Simulation summary

According to GGA-PBEsol, Ca substituting for Mg (next to 2 Ag, 6 Au and 6 Mg) in Mg3Au2Ag2 in C2/m (1 in 12) has a cell length a of 8.009 Å, a b of 4.625 Å, a c lattice constant of 7.238 Å, a ⟨d_NN⟩ (dopant site, 14-fold coordination) of 3.087 Å and a relative change in mean atomic volume of 2.499 %.
According to r²SCAN, Zn substituting for Co (site 4 of 5) in Rh-Co compound RhCo4 in P-6m2, No. 187 (Zn doping level: 12.5%) has a cell length a of 2.575 Å, a c lattice constant of 20.52 Å, a ⟨d_NN⟩ (dopant site, 12-fold coordination) of 2.583 Å and a relative change in mean atomic volume of 2.405 %.
According to r²SCAN, Sb substituting for P (site 1 of 4) in tantalum niobium phosphide TaNb5P6 in C2, No. 5 (substitution level 1/18) has a cell length a of 4.751 Å, a b of 11.50 Å, a c lattice constant of 7.498 Å, a ⟨d_NN⟩ (dopant site, 6-fold coordination) of 2.679 Å and a relative change in mean atomic volume of 1.828 %.
At the rev-vdW-DF2 level, BiAsSe2S in C2/m shows a cell length a of 6.812 Å, a b of 3.932 Å, a c lattice constant of 18.76 Å, a density ρ of 6.309 g/cm³, an average nearest-neighbor distance ⟨d_NN⟩ of 2.755 Å and a mean nearest-neighbour (NN) distance of sulfur for a coordination number of 6 of 2.863 Å.
At the r²SCAN level, the Ti-Bi compound TiBi4 in C2/c, No. 15 shows a cell length a of 10.36 Å, a b of 10.31 Å and a c lattice constant of 5.673 Å.
According to r²SCAN, the Hf-Ir-Pt-Ni compound HfIrPtNi in Pmmm, No. 47 has a cell length a of 3.814 Å, a b of 3.881 Å and a c lattice constant of 4.001 Å.
According to r²SCAN, Ir substituting for Pt in Cr3Si-type Ti3Pt (substitution level 1/8) has a cell length a of 5.019 Å, a ⟨d_NN⟩ (dopant site, 12-fold coordination) of 2.788 Å and a relative change in mean atomic volume of -0.186 %.
At the GGA-PBEsol level, Ir substituting for Co (next to 9 Co and 3 Ni) in Co4Pd2Ni in R3m (6.25% Ir) shows a cell length a of 2.577 Å, a c lattice constant of 43.60 Å, a ⟨d_NN⟩ (dopant site, 12-fold coordination) of 2.549 Å and a relative change in mean atomic volume of 1.095 %.